Relaxed structures from a DFT study of these cases, among others:
- the reaction HF(g) → HF(surface, split or whole) on initially bare α-Al2O3(0001), after adsorbing 0.7 HF per nm²
- the reaction HF(g) → HF(surface, split or whole) on initially bare α-Al2O3(0001), after adsorbing 2.9 HF per nm²
- the removal of one surface atom as AlF3(g) on initially bare α-Al2O3(0001), after adsorbing 2.9 HF per nm²
- the removal of one surface atom as H2O(g) on initially bare α-Al2O3(0001), after adsorbing 2.9 HF per nm²
- the reaction HF(g) → HF(surface, split or whole) on initially bare α-Al2O3(0001), after adsorbing 5.1 HF per nm²
- the removal of one surface atom as AlF3(g) on initially bare α-Al2O3(0001), after adsorbing 5.1 HF per nm²
- the removal of one surface atom as H2O(g) on initially bare α-Al2O3(0001), after adsorbing 5.1 HF per nm²
- the reaction HF(g) → HF(surface, split or whole) on initially bare α-Al2O3(0001), after adsorbing 7.3 HF per nm²

They can include metastable forms and reference structures, such as a clean host or a free molecule. Learned potentials proposed many of the starting structures, and made any amorphous part.

The surface at one coverage (Al56FHO84), relaxed in r2SCAN+rVV10 with the first 35 atoms held:
142
Lattice="12.5758 0 0 -6.2879 10.891 0 0 0 26" pbc="T T F"
Al 0.001 0 2
Al 8.085 1.556 2
Al 3.594 3.112 2
Al -0.897 4.668 2
Al 7.187 6.224 2
Al 2.696 7.78 2
Al -1.796 9.335 2
O 11.002 0.59 2.137
O 1.299 1.069 2.137
O 3.871 1.453 2.137
O 6.511 2.146 2.137
O 9.383 2.625 2.137
O -0.621 3.009 2.137
O 2.019 3.702 2.137
O 4.892 4.181 2.137
O 7.464 4.565 2.137
O -2.472 5.258 2.137
O 0.401 5.737 2.137
O 2.972 6.121 2.137
O 5.612 6.814 2.137
O -4.091 7.293 2.137
O -1.519 7.677 2.137
O 1.121 8.369 2.137
O 3.994 8.848 2.137
O 6.565 9.233 2.137
O -3.37 9.925 2.137
O -0.498 10.404 2.137
O 2.074 10.789 2.137
Al 5.391 1.038 3.002
Al 0.899 2.594 3.002
Al 8.984 4.149 3.002
Al 4.492 5.705 3.002
Al 0.001 7.261 3.002
Al -4.491 8.817 3.002
Al 3.594 10.373 3.002
Al 2.698 0.52 3.283
Al 10.78 2.078 3.284
Al 6.287 3.632 3.285
Al 1.798 5.184 3.285
Al -2.694 6.742 3.283
Al 5.391 8.294 3.281
Al 0.896 9.855 3.284
O 4.282 0.059 4.28
O 6.803 0.557 4.29
O 9.591 0.931 4.287
O -0.222 1.614 4.288
O 2.297 2.115 4.281
O 5.104 2.481 4.274
O 7.869 3.177 4.278
O 10.383 3.673 4.28
O 0.606 4.043 4.281
O 3.373 4.734 4.283
O 5.891 5.232 4.278
O 8.695 5.605 4.279
O -1.113 6.285 4.282
O 1.399 6.779 4.279
O 4.201 7.163 4.281
O 6.975 7.846 4.275
O -3.085 8.341 4.28
O -0.284 8.711 4.28
O 2.485 9.395 4.285
O 4.995 9.899 4.287
O -4.773 10.271 4.276
Al 0.015 0.003 5.175
Al 8.084 1.572 5.183
Al 3.596 3.109 5.174
Al -0.901 4.667 5.179
Al 7.185 6.227 5.173
Al 2.688 7.765 5.162
Al -1.789 9.335 5.178
Al 3.592 10.371 5.549
Al 5.389 1.037 5.59
Al 0.897 2.599 5.591
Al 8.976 4.159 5.588
Al 4.49 5.691 5.616
Al -0.007 7.253 5.59
Al -4.472 8.815 5.575
O 4.704 4.055 6.441
O 8.407 0.079 6.519
O 11.143 0.456 6.517
O 1.1 0.972 6.478
O 3.876 1.652 6.475
O 6.69 2.028 6.479
O 9.19 2.537 6.47
O -0.619 3.216 6.481
O 2.189 3.592 6.474
O 7.462 4.781 6.467
O -2.302 5.151 6.476
O 0.219 5.641 6.485
O 2.99 6.355 6.493
O 5.784 6.722 6.452
O 8.292 7.206 6.478
O -1.514 7.884 6.478
O 1.293 8.255 6.468
O 3.818 8.755 6.499
O 6.587 9.451 6.452
O -3.195 9.815 6.477
O -0.678 10.305 6.479
Al 5.441 8.306 7.369
Al 2.696 0.522 7.476
Al 10.768 2.101 7.49
Al 6.26 3.655 7.477
Al 1.82 5.178 7.502
Al -2.711 6.741 7.475
Al 0.886 9.845 7.491
Al 2.657 7.756 7.73
Al 0 0 7.774
Al 8.067 1.584 7.772
Al 3.594 3.13 7.752
Al -0.896 4.677 7.759
Al 7.143 6.209 7.764
Al -1.802 9.332 7.759
Al 3.575 10.404 8.464
O 6.958 0.448 8.622
O 9.595 1.173 8.618
O -0.402 1.526 8.628
O 2.469 2.005 8.614
O 5.105 2.694 8.626
O 7.669 3.104 8.625
O -2.03 3.581 8.626
O 0.619 4.25 8.63
O 3.219 4.655 8.593
O 6.005 5.123 8.575
O 8.681 5.817 8.622
O -1.31 6.194 8.628
O 1.567 6.671 8.634
O 6.757 7.757 8.604
O -2.923 8.225 8.625
O -0.281 8.911 8.628
O 2.313 9.276 8.611
O 5.14 9.735 8.588
O -4.774 10.462 8.624
O -2.198 10.856 8.626
O 4.216 7.298 8.705
Al 5.383 1.038 8.79
Al 0.898 2.594 8.797
Al 8.97 4.164 8.803
Al -0.01 7.254 8.803
Al -4.499 8.803 8.778
Al 4.505 5.546 9.312
H 4.372 7.877 9.467
F 4.511 5.792 10.954

The surface at one coverage (Al56F4H4O84), relaxed in r2SCAN+rVV10 with the first 35 atoms held:
148
Lattice="12.5758 0 0 -6.2879 10.891 0 0 0 26" pbc="T T F"
Al 0.001 0 2
Al 8.085 1.556 2
Al 3.594 3.112 2
Al -0.897 4.668 2
Al 7.187 6.224 2
Al 2.696 7.78 2
Al -1.796 9.335 2
O 11.002 0.59 2.137
O 1.299 1.069 2.137
O 3.871 1.453 2.137
O 6.511 2.146 2.137
O 9.383 2.625 2.137
O -0.621 3.009 2.137
O 2.019 3.702 2.137
O 4.892 4.181 2.137
O 7.464 4.565 2.137
O -2.472 5.258 2.137
O 0.401 5.737 2.137
O 2.972 6.121 2.137
O 5.612 6.814 2.137
O -4.091 7.293 2.137
O -1.519 7.677 2.137
O 1.121 8.369 2.137
O 3.994 8.848 2.137
O 6.565 9.233 2.137
O -3.37 9.925 2.137
O -0.498 10.404 2.137
O 2.074 10.789 2.137
Al 5.391 1.038 3.002
Al 0.899 2.594 3.002
Al 8.984 4.149 3.002
Al 4.492 5.705 3.002
Al 0.001 7.261 3.002
Al -4.491 8.817 3.002
Al 3.594 10.373 3.002
Al 2.701 0.514 3.281
Al 10.77 2.075 3.281
Al 6.293 3.631 3.286
Al 1.802 5.194 3.282
Al -2.694 6.745 3.282
Al 5.387 8.291 3.287
Al 0.902 9.853 3.285
O 4.27 0.069 4.277
O 6.791 0.562 4.275
O 9.603 0.925 4.278
O -0.202 1.607 4.279
O 2.3 2.122 4.293
O 5.109 2.49 4.279
O 7.874 3.177 4.277
O 10.407 3.666 4.292
O 0.6 4.038 4.278
O 3.367 4.71 4.296
O 5.889 5.219 4.288
O 8.699 5.601 4.281
O -1.121 6.299 4.262
O 1.402 6.784 4.27
O 4.205 7.149 4.281
O 6.982 7.85 4.282
O -3.098 8.356 4.281
O -0.284 8.72 4.276
O 2.489 9.396 4.273
O 4.99 9.88 4.283
O -4.782 10.297 4.304
Al 8.085 1.55 5.173
Al 3.625 3.102 5.186
Al -0.908 4.714 5.174
Al 7.187 6.222 5.169
Al 2.699 7.78 5.166
Al -1.797 9.349 5.176
Al 6.254 10.863 5.16
Al 0.893 2.597 5.468
Al 5.406 1.046 5.597
Al 8.976 4.139 5.616
Al 4.5 5.701 5.633
Al 0.012 7.285 5.604
Al -4.475 8.814 5.598
Al 3.588 10.357 5.627
O 9.201 2.49 6.42
O 0.189 5.632 6.413
O 5.814 6.723 6.446
O -1.523 7.905 6.428
O 1.337 8.275 6.445
O 8.358 0.079 6.466
O 11.222 0.488 6.455
O 3.89 1.663 6.471
O 6.697 2.028 6.481
O 4.671 4.071 6.511
O 7.486 4.785 6.493
O -2.279 5.126 6.46
O 2.958 6.303 6.454
O 8.328 7.178 6.495
O 3.796 8.737 6.501
O 6.593 9.458 6.477
O -3.202 9.822 6.509
O -0.691 10.308 6.454
O 1.108 1.11 6.621
O -0.526 3.141 6.554
O 2.12 3.568 6.55
Al 10.696 2.073 7.408
Al 1.711 5.279 7.419
Al -2.615 6.742 7.39
Al 0.865 9.835 7.384
Al 6.348 3.626 7.545
Al 5.358 8.272 7.518
Al 2.758 0.518 7.551
Al 7.147 6.199 7.728
Al 6.273 10.824 7.75
Al 8.116 1.516 7.769
Al 3.684 3.093 7.783
Al -0.921 4.681 7.831
Al 2.721 7.711 7.751
Al -1.75 9.289 7.786
Al 0.991 2.635 7.995
O -0.203 8.849 8.546
O 6.998 0.39 8.619
O 9.668 1.067 8.564
O 2.503 2.041 8.603
O 7.754 3.056 8.597
O 10.533 3.516 8.573
O 0.666 4.241 8.567
O 6.042 5.12 8.598
O -1.29 6.229 8.579
O 1.527 6.69 8.571
O 4.232 7.297 8.589
O 6.821 7.725 8.629
O -2.924 8.18 8.622
O 5.146 9.783 8.607
O -4.768 10.485 8.63
O -0.333 1.563 8.651
O 5.167 2.655 8.658
O 3.251 4.665 8.735
O 8.728 5.717 8.697
O 2.352 9.294 8.738
O -2.143 10.829 8.653
Al -4.481 8.83 8.77
Al 5.445 1.001 8.892
Al -0.014 7.232 9.247
Al 9.028 3.965 9.319
Al 4.625 5.787 9.347
Al 3.694 10.416 9.308
H 2.671 4.477 9.493
H 8.9 6.247 9.492
H 1.779 9.137 9.508
H -0.638 1.679 9.559
F 9.055 4.239 10.944
F 0.059 7.367 10.895
F 4.46 5.681 10.981
F 3.594 10.42 10.952

The surface at one coverage (Al56F4H4O84), relaxed in r2SCAN+rVV10 with the first 35 atoms held:
148
Lattice="12.5758 0 0 -6.2879 10.891 0 0 0 26" pbc="T T F"
Al 0.001 0 2
Al 8.085 1.556 2
Al 3.594 3.112 2
Al -0.897 4.668 2
Al 7.187 6.224 2
Al 2.696 7.78 2
Al -1.796 9.335 2
O 11.002 0.59 2.137
O 1.299 1.069 2.137
O 3.871 1.453 2.137
O 6.511 2.146 2.137
O 9.383 2.625 2.137
O -0.621 3.009 2.137
O 2.019 3.702 2.137
O 4.892 4.181 2.137
O 7.464 4.565 2.137
O -2.472 5.258 2.137
O 0.401 5.737 2.137
O 2.972 6.121 2.137
O 5.612 6.814 2.137
O -4.091 7.293 2.137
O -1.519 7.677 2.137
O 1.121 8.369 2.137
O 3.994 8.848 2.137
O 6.565 9.233 2.137
O -3.37 9.925 2.137
O -0.498 10.404 2.137
O 2.074 10.789 2.137
Al 5.391 1.038 3.002
Al 0.899 2.594 3.002
Al 8.984 4.149 3.002
Al 4.492 5.705 3.002
Al 0.001 7.261 3.002
Al -4.491 8.817 3.002
Al 3.594 10.373 3.002
Al 2.7 0.528 3.278
Al 10.776 2.08 3.285
Al 6.287 3.624 3.284
Al 1.799 5.188 3.285
Al -2.689 6.734 3.28
Al 5.379 8.299 3.281
Al 0.907 9.855 3.285
O 4.258 0.046 4.292
O 6.781 0.551 4.273
O 9.609 0.927 4.277
O -0.223 1.633 4.275
O 2.292 2.114 4.275
O 5.092 2.477 4.274
O 7.872 3.187 4.282
O 10.383 3.688 4.28
O 0.609 4.053 4.279
O 3.378 4.725 4.28
O 5.89 5.215 4.274
O 8.689 5.619 4.299
O -1.113 6.295 4.277
O 1.403 6.788 4.274
O 4.217 7.152 4.279
O 6.977 7.835 4.293
O -3.091 8.35 4.29
O -0.275 8.716 4.273
O 2.495 9.393 4.277
O 5.02 9.891 4.294
O -4.79 10.264 4.291
Al -0.018 0.043 5.166
Al 8.091 1.546 5.168
Al 3.587 3.102 5.181
Al -0.898 4.682 5.181
Al 7.158 6.191 5.156
Al 2.706 7.777 5.181
Al -1.757 9.33 5.163
Al -4.494 8.818 5.487
Al 5.39 1.035 5.615
Al 0.889 2.633 5.591
Al 8.992 4.136 5.625
Al 4.459 5.683 5.614
Al 0.042 7.263 5.59
Al 3.585 10.371 5.632
O 8.348 0.114 6.44
O 1.096 0.984 6.444
O 6.707 2.04 6.416
O 9.209 2.508 6.447
O 2.961 6.348 6.447
O -1.495 7.902 6.441
O 11.213 0.437 6.506
O 3.861 1.649 6.466
O -0.625 3.229 6.473
O 2.203 3.593 6.471
O 4.732 4.063 6.457
O 7.472 4.815 6.517
O -2.305 5.181 6.471
O 0.213 5.649 6.481
O 5.8 6.657 6.471
O 8.313 7.258 6.546
O 1.305 8.279 6.476
O 3.847 8.741 6.464
O -0.739 10.302 6.498
O 6.639 9.38 6.574
O -3.272 9.791 6.555
Al 2.652 0.599 7.412
Al 6.294 3.543 7.394
Al -2.613 6.762 7.403
Al 5.346 8.205 7.441
Al 10.748 2.083 7.509
Al 1.827 5.203 7.481
Al 0.929 9.892 7.511
Al 8.092 1.562 7.748
Al 7.138 6.216 7.744
Al 0 0.058 7.769
Al 3.637 3.143 7.786
Al -0.912 4.66 7.77
Al 2.707 7.819 7.773
Al -1.749 9.316 7.76
Al -4.499 8.834 8.092
O 6.931 0.486 8.582
O 9.601 1.123 8.601
O -0.379 1.558 8.637
O 2.478 2.018 8.617
O 5.158 2.674 8.575
O 7.694 3.14 8.567
O -2.051 3.575 8.592
O 0.622 4.274 8.628
O 3.222 4.674 8.581
O -1.302 6.215 8.618
O 1.594 6.69 8.636
O 4.225 7.339 8.593
O 6.795 7.763 8.584
O -2.94 8.218 8.566
O -0.265 8.91 8.64
O 2.334 9.357 8.585
O -4.745 10.484 8.581
O 4.13 0.004 8.714
O 5.99 5.145 8.75
O 8.682 5.757 8.725
O 5.131 9.81 8.731
Al 0.913 2.63 8.862
Al 0.022 7.256 8.858
Al 5.516 1.147 9.316
Al 9.02 3.978 9.306
Al 4.309 5.779 9.34
Al 3.445 10.449 9.333
H 6.367 4.7 9.526
H 8.816 6.336 9.494
H 5.551 9.427 9.52
H -2.71 10.72 9.495
F 5.267 1.014 10.942
F 8.887 4.258 10.929
F 4.505 5.685 10.973
F 3.696 10.336 10.96

The surface at one coverage (Al56F7H7O84), relaxed in r2SCAN+rVV10 with the first 35 atoms held:
154
Lattice="12.5758 0 0 -6.2879 10.891 0 0 0 26" pbc="T T F"
Al 0.001 0 2
Al 8.085 1.556 2
Al 3.594 3.112 2
Al -0.897 4.668 2
Al 7.187 6.224 2
Al 2.696 7.78 2
Al -1.796 9.335 2
O 11.002 0.59 2.137
O 1.299 1.069 2.137
O 3.871 1.453 2.137
O 6.511 2.146 2.137
O 9.383 2.625 2.137
O -0.621 3.009 2.137
O 2.019 3.702 2.137
O 4.892 4.181 2.137
O 7.464 4.565 2.137
O -2.472 5.258 2.137
O 0.401 5.737 2.137
O 2.972 6.121 2.137
O 5.612 6.814 2.137
O -4.091 7.293 2.137
O -1.519 7.677 2.137
O 1.121 8.369 2.137
O 3.994 8.848 2.137
O 6.565 9.233 2.137
O -3.37 9.925 2.137
O -0.498 10.404 2.137
O 2.074 10.789 2.137
Al 5.391 1.038 3.002
Al 0.899 2.594 3.002
Al 8.984 4.149 3.002
Al 4.492 5.705 3.002
Al 0.001 7.261 3.002
Al -4.491 8.817 3.002
Al 3.594 10.373 3.002
Al 2.698 0.516 3.286
Al 10.779 2.075 3.273
Al 6.288 3.631 3.276
Al 1.797 5.191 3.283
Al -2.692 6.746 3.28
Al 5.388 8.296 3.283
Al 0.899 9.852 3.286
O 4.267 0.067 4.29
O 6.786 0.558 4.273
O 9.598 0.932 4.278
O -0.214 1.621 4.284
O 2.298 2.117 4.298
O 5.099 2.487 4.281
O 7.867 3.177 4.261
O 10.39 3.673 4.268
O 0.625 4.041 4.279
O 3.38 4.723 4.286
O 5.887 5.216 4.274
O 8.701 5.605 4.269
O -1.116 6.293 4.272
O 1.403 6.786 4.281
O 4.203 7.155 4.277
O 6.975 7.849 4.287
O -3.095 8.345 4.279
O -0.286 8.71 4.281
O 2.483 9.402 4.283
O 4.993 9.898 4.273
O -4.774 10.27 4.292
Al 8.073 1.554 5.144
Al -0.889 4.68 5.141
Al 6.286 10.887 5.136
Al 3.604 3.106 5.156
Al 7.19 6.221 5.159
Al 2.695 7.779 5.179
Al -1.799 9.331 5.168
Al 5.384 1.024 5.621
Al 0.922 2.602 5.617
Al 8.978 4.164 5.571
Al 4.489 5.692 5.597
Al 0.003 7.288 5.623
Al -4.488 8.81 5.627
Al 3.572 10.364 5.603
O 6.67 2.061 6.446
O 9.182 2.529 6.404
O 7.479 4.8 6.425
O 0.21 5.622 6.429
O 5.817 6.681 6.411
O 8.369 0.132 6.48
O 11.188 0.481 6.474
O 1.116 0.979 6.49
O 3.867 1.673 6.504
O -0.606 3.231 6.451
O 2.208 3.617 6.515
O 4.69 4.061 6.509
O -2.283 5.122 6.453
O 2.99 6.322 6.466
O 8.327 7.184 6.485
O -1.548 7.891 6.465
O 1.334 8.277 6.472
O 3.834 8.755 6.468
O 6.521 9.462 6.474
O -3.195 9.793 6.511
O -0.676 10.288 6.452
Al 10.749 2.109 7.221
Al 5.404 8.192 7.327
Al 6.336 3.692 7.367
Al 1.757 5.261 7.381
Al -2.672 6.684 7.413
Al 2.707 0.468 7.501
Al 0.904 9.849 7.506
Al 0.046 0.044 7.688
Al 8.029 1.579 7.717
Al 3.565 3.085 7.712
Al -0.905 4.693 7.734
Al -1.746 9.352 7.735
Al 7.218 6.239 7.776
Al 2.706 7.8 7.789
O 7.668 3.13 8.525
O 6.773 7.813 8.542
O 6.97 0.458 8.609
O 9.646 1.227 8.586
O 2.434 2.008 8.635
O 10.54 3.521 8.587
O 0.635 4.222 8.593
O 6.029 5.121 8.563
O 8.732 5.766 8.637
O -1.267 6.241 8.561
O 1.57 6.657 8.58
O 4.265 7.401 8.567
O -0.265 8.871 8.595
O -4.817 10.456 8.618
O -2.166 10.866 8.612
O -0.487 1.552 8.653
O 5.108 2.625 8.718
O 3.288 4.657 8.728
O -2.972 8.249 8.731
O 2.363 9.352 8.656
F 5.07 9.924 8.675
H 0.284 2.148 8.755
Al 8.934 4.125 9.134
Al 0.041 7.257 9.221
Al 5.441 0.858 9.311
Al 4.637 5.873 9.274
Al -4.64 8.865 9.29
Al 3.464 10.491 9.264
H 2.584 1.708 9.536
H 5.306 3.174 9.493
H 0.59 4.431 9.534
H 2.766 4.497 9.526
H -2.569 7.867 9.529
Al 10.712 2.161 9.955
F 9.302 3.221 10.626
O 10.297 0.45 10.74
F 5.374 1.162 10.935
F 4.473 5.662 10.906
F -0.037 7.157 10.876
F -4.532 8.746 10.933
F -0.688 2.741 10.993
H 10.667 0.15 11.573

The surface at one coverage (Al56F10H10O84), relaxed in r2SCAN+rVV10 with the first 35 atoms held:
160
Lattice="12.5758 0 0 -6.2879 10.891 0 0 0 26" pbc="T T F"
Al 0.001 0 2
Al 8.085 1.556 2
Al 3.594 3.112 2
Al -0.897 4.668 2
Al 7.187 6.224 2
Al 2.696 7.78 2
Al -1.796 9.335 2
O 11.002 0.59 2.137
O 1.299 1.069 2.137
O 3.871 1.453 2.137
O 6.511 2.146 2.137
O 9.383 2.625 2.137
O -0.621 3.009 2.137
O 2.019 3.702 2.137
O 4.892 4.181 2.137
O 7.464 4.565 2.137
O -2.472 5.258 2.137
O 0.401 5.737 2.137
O 2.972 6.121 2.137
O 5.612 6.814 2.137
O -4.091 7.293 2.137
O -1.519 7.677 2.137
O 1.121 8.369 2.137
O 3.994 8.848 2.137
O 6.565 9.233 2.137
O -3.37 9.925 2.137
O -0.498 10.404 2.137
O 2.074 10.789 2.137
Al 5.391 1.038 3.002
Al 0.899 2.594 3.002
Al 8.984 4.149 3.002
Al 4.492 5.705 3.002
Al 0.001 7.261 3.002
Al -4.491 8.817 3.002
Al 3.594 10.373 3.002
Al 2.693 0.519 3.281
Al 10.779 2.076 3.28
Al 6.288 3.633 3.276
Al 1.795 5.186 3.284
Al -2.693 6.74 3.283
Al 5.39 8.297 3.281
Al 0.9 9.853 3.277
O 4.279 0.058 4.292
O 6.783 0.55 4.275
O 9.6 0.935 4.269
O -0.21 1.621 4.285
O 2.297 2.099 4.28
O 5.104 2.488 4.271
O 7.868 3.179 4.267
O 10.386 3.669 4.282
O 0.603 4.038 4.283
O 3.377 4.736 4.277
O 5.891 5.236 4.282
O 8.7 5.605 4.271
O -1.112 6.292 4.288
O 1.398 6.784 4.279
O 4.208 7.157 4.277
O 6.966 7.852 4.286
O -3.094 8.344 4.283
O -0.286 8.71 4.279
O 2.478 9.401 4.275
O 4.995 9.894 4.282
O -4.776 10.27 4.284
Al 8.089 1.558 5.137
Al 3.593 3.105 5.148
Al 2.697 7.788 5.149
Al -1.793 9.32 5.147
Al 0.001 -0.001 5.151
Al -0.904 4.667 5.185
Al 7.194 6.238 5.164
Al 5.39 1.011 5.607
Al 0.878 2.579 5.614
Al 9 4.17 5.594
Al 4.495 5.729 5.609
Al -0.018 7.251 5.614
Al -4.493 8.817 5.619
Al 3.609 10.372 5.612
O 8.358 0.125 6.418
O 11.194 0.519 6.446
O 6.693 2.022 6.426
O 2.206 3.578 6.408
O 7.456 4.792 6.423
O 1.099 0.952 6.514
O 3.904 1.687 6.47
O 9.171 2.536 6.454
O -0.619 3.215 6.514
O 4.695 4.083 6.457
O -2.274 5.146 6.46
O 0.233 5.61 6.463
O 2.958 6.36 6.451
O 5.779 6.701 6.51
O 8.302 7.192 6.462
O -1.535 7.903 6.482
O 1.275 8.252 6.475
O 3.803 8.727 6.454
O 6.576 9.461 6.487
O -3.212 9.856 6.489
O -0.682 10.261 6.502
Al 6.302 3.621 7.22
Al 1.823 5.151 7.256
Al 2.719 0.6 7.397
Al 10.709 2.107 7.426
Al 0.971 9.878 7.362
Al -2.688 6.715 7.477
Al 5.396 8.328 7.474
Al 8.095 1.55 7.731
Al 2.653 7.783 7.727
Al -1.858 9.336 7.695
Al 6.225 10.869 7.704
Al 3.569 3.164 7.765
Al -0.883 4.633 7.807
Al 7.176 6.249 7.75
O 6.915 0.424 8.526
O 7.631 3.118 8.548
O 9.615 1.097 8.57
O 2.467 1.998 8.56
O 5.161 2.718 8.641
O 3.12 4.695 8.556
O 6.073 4.998 8.641
O 8.698 5.792 8.577
O -1.262 6.196 8.585
F 4.178 7.384 8.58
O 6.763 7.756 8.614
F -0.279 8.77 8.624
O 2.264 9.305 8.567
O 5.087 9.814 8.569
O -2.177 10.88 8.587
O -0.374 1.594 8.66
H 5.253 1.743 8.658
O 10.489 3.567 8.65
O 0.667 4.221 8.721
H 5.15 5.305 8.732
O 1.549 6.676 8.701
O -2.922 8.253 8.654
O -4.833 10.427 8.786
Al 8.949 4.183 9.14
Al 3.533 10.345 9.212
Al -4.516 8.666 9.295
Al -0.072 7.09 9.439
H 3.902 0.057 9.522
H 6.911 0.418 9.493
H 11.696 1.384 9.462
Al 1.121 2.596 9.485
H 1.383 0.09 9.609
Al 1.99 5.233 9.851
Al 6.379 3.444 10.001
H -2.069 8.071 10.188
F 0.94 1.369 10.681
F 6.543 1.931 10.747
F 8.037 4.184 10.656
O -1.225 7.919 10.705
F 1.879 3.702 10.756
F 0.591 6.072 10.785
H 3.68 6.783 10.813
F -4.279 8.751 10.939
F 3.526 10.323 10.873
F 5.289 4.29 11.026
O 3.316 5.909 11.006
H 4.099 5.282 11.083
H -1.444 7.497 11.543

The surface at one coverage (Al56F10H10O84), relaxed in r2SCAN+rVV10 with the first 35 atoms held:
160
Lattice="12.5758 0 0 -6.2879 10.891 0 0 0 26" pbc="T T F"
Al 0.001 0 2
Al 8.085 1.556 2
Al 3.594 3.112 2
Al -0.897 4.668 2
Al 7.187 6.224 2
Al 2.696 7.78 2
Al -1.796 9.335 2
O 11.002 0.59 2.137
O 1.299 1.069 2.137
O 3.871 1.453 2.137
O 6.511 2.146 2.137
O 9.383 2.625 2.137
O -0.621 3.009 2.137
O 2.019 3.702 2.137
O 4.892 4.181 2.137
O 7.464 4.565 2.137
O -2.472 5.258 2.137
O 0.401 5.737 2.137
O 2.972 6.121 2.137
O 5.612 6.814 2.137
O -4.091 7.293 2.137
O -1.519 7.677 2.137
O 1.121 8.369 2.137
O 3.994 8.848 2.137
O 6.565 9.233 2.137
O -3.37 9.925 2.137
O -0.498 10.404 2.137
O 2.074 10.789 2.137
Al 5.391 1.038 3.002
Al 0.899 2.594 3.002
Al 8.984 4.149 3.002
Al 4.492 5.705 3.002
Al 0.001 7.261 3.002
Al -4.491 8.817 3.002
Al 3.594 10.373 3.002
Al 2.694 0.518 3.281
Al 10.78 2.073 3.279
Al 6.286 3.629 3.28
Al 1.8 5.188 3.277
Al -2.694 6.744 3.278
Al 5.39 8.302 3.285
Al 0.899 9.851 3.283
O 4.275 0.065 4.288
O 6.786 0.55 4.28
O 9.597 0.931 4.279
O -0.219 1.623 4.28
O 2.299 2.108 4.271
O 5.108 2.489 4.279
O 7.874 3.167 4.29
O 10.381 3.663 4.283
O 0.611 4.046 4.267
O 3.383 4.733 4.277
O 5.895 5.224 4.289
O 8.695 5.598 4.278
O -1.116 6.292 4.267
O 1.404 6.787 4.276
O 4.214 7.155 4.279
O 6.965 7.848 4.282
O -3.097 8.342 4.281
O -0.285 8.716 4.279
O 2.479 9.407 4.28
O 4.992 9.902 4.285
O -4.778 10.268 4.279
Al 8.089 1.525 5.144
Al -0.888 4.677 5.147
Al 12.573 0.002 5.169
Al 3.595 3.105 5.157
Al 7.186 6.234 5.154
Al 2.701 7.793 5.158
Al -1.8 9.338 5.168
Al 5.382 1.009 5.618
Al 0.893 2.579 5.588
Al 8.989 4.118 5.597
Al 4.495 5.72 5.611
Al 0.012 7.286 5.6
Al -4.499 8.843 5.613
Al 3.589 10.37 5.632
O 1.1 0.953 6.45
O 6.692 2.038 6.437
O 2.194 3.595 6.409
O -2.292 5.146 6.423
O 0.188 5.648 6.446
O 2.97 6.343 6.449
O -1.534 7.9 6.43
O 8.36 0.116 6.495
O 11.166 0.513 6.491
O 3.886 1.686 6.477
O 9.199 2.487 6.496
O -0.608 3.251 6.46
O 4.69 4.085 6.477
O 7.476 4.781 6.465
O 5.804 6.691 6.503
O 8.283 7.187 6.454
O 1.318 8.252 6.47
O 3.82 8.722 6.452
O 6.561 9.461 6.471
O -3.188 9.817 6.492
O -0.683 10.289 6.494
Al -2.695 6.733 7.23
Al 6.29 3.622 7.263
Al 1.79 5.184 7.261
Al 2.692 0.554 7.393
Al 10.847 2.136 7.408
Al 5.396 8.336 7.421
Al 0.918 9.803 7.53
Al 8.04 1.573 7.695
Al 2.672 7.75 7.737
Al 12.538 0.006 7.763
Al 3.529 3.151 7.774
Al -0.966 4.686 7.76
Al 7.191 6.203 7.757
Al -1.739 9.347 7.759
F 4.222 7.348 8.542
F -4.772 10.479 8.548
O 7.005 0.439 8.586
O -0.385 1.558 8.631
O 2.408 1.979 8.553
O 5.141 2.697 8.629
O 7.67 3.096 8.618
O 10.456 3.532 8.572
O 0.589 4.289 8.596
O 3.055 4.644 8.615
O 8.745 5.803 8.622
O -1.37 6.272 8.586
O 1.534 6.633 8.641
O 6.782 7.743 8.583
O -2.964 8.182 8.614
H -3.879 8.524 8.628
O -0.251 8.829 8.612
O 2.357 9.268 8.622
O 5.138 9.775 8.599
O -2.218 10.883 8.601
F 9.59 1.026 8.66
H 5.173 1.717 8.652
O 6.065 4.99 8.655
H 5.147 5.315 8.733
Al 0.904 2.608 9.149
Al 3.626 10.213 9.316
Al 9.021 4.167 9.387
Al -0.055 7.253 9.364
H 6.79 0.522 9.528
H 6.688 7.833 9.536
H -2.505 10.867 9.518
Al 1.825 5.129 9.848
Al -2.78 6.782 9.932
Al 6.322 3.344 10.04
F -2.52 5.145 10.626
F 6.329 1.782 10.739
O 1.403 3.441 10.691
F 0.574 6.119 10.723
F -1.352 7.603 10.65
O 7.834 4.064 10.773
F -4.045 7.303 10.923
F 3.586 10.435 10.95
F 5.124 4.153 11.016
H 3.989 5.099 11.083
O 3.139 5.648 11.077
H 1.993 3.04 11.332
H 7.902 4.643 11.534
H 2.962 6.025 11.942
